Simulation summary

NpAcNa2Cl8 (P2/m) by r2SCAN+rVV10 → sizes of spin moments (with spin-orbit coupling, Np) 3.63 μB, net spin moment (with spin-orbit coupling) 3.88 μB per formula unit
Hf3MnSe6 (R-3) by r²SCAN → states at the Fermi level per eV per atom of its element (Mn 3d) 0.22, states at the Fermi level per eV per atom of its element (Hf 5d) 0.70, states at the Fermi level per eV per atom of its element (Se 4p) 0.078